First-principles data

## AlNiLa in P4/nmm
vdW-DF3-opt2 results
electronic DOS in a window of about ±0.2 eV centered on the Fermi energy: 0.657 states/eV per atom

## MoTiGe4 in C2/m, on the lattice of VMoGe4
HSE06 hybrid DFT results
electronic DOS in a window of about ±0.2 eV centered on the Fermi energy: 0.270 states/eV per atom

## ZnMgCa in I4mm, on the lattice of CaMgCu
HSE12s results
electronic DOS in a window of about ±0.2 eV centered on the Fermi energy: 0.479 states/eV per atom
mean Fermi velocity ⟨vF⟩: 7.338 10⁵ m/s

## AuAgPt2 in P2/m, +2% biaxial strain in the (001) plane, other dimensions held
r2SCAN meta-GGA results
electronic DOS in a window of about ±0.2 eV centered on the Fermi energy: 0.486 states/eV per atom
mean Fermi velocity ⟨vF⟩: 6.303 10⁵ m/s
energy relative to the unstrained structure: 17.53 meV atom⁻¹
⟨σ∥⟩ (tension positive): 8.053 GPa

## Mo3S5Te in P3m1
GFN1-xTB (tight binding) results
remark: doubtful: it relaxed to a cell whose proportions differ from the given one's by over 8%
electronic DOS in a window of about ±0.2 eV centered on the Fermi energy: 0.540 states/eV per atom
G_VRH: 28.53 GPa
polycrystalline Young's modulus (Hill): 72.38 GPa
C11: 101.9 GPa
C12: 14.54 GPa
C13: 32.33 GPa

## ordered AuPTe0.5Se1.5 in P1
HSE06+D3(BJ) results
electronic DOS in a window of about ±0.2 eV centered on the Fermi energy: 0.078 states/eV per atom
G_VRH: 21.38 GPa
polycrystalline Young's modulus (Hill): 55.04 GPa
Poisson's ratio from the Hill-averaged bulk and shear moduli: 0.287

## CuNiRhTi in Pmmm
r2SCAN meta-GGA results
electronic DOS in a window of about ±0.2 eV centered on the Fermi energy: 0.253 states/eV per atom
mean Fermi velocity ⟨vF⟩: 3.181 10⁵ m/s

## Ga2NiRh3 in Cmmm
optPBE-vdW results
electronic DOS in a window of about ±0.2 eV centered on the Fermi energy: 0.883 states/eV per atom
spin polarisation near the Fermi level: -30.93 %
maximum atom-resolved spin moment: 0.555 μB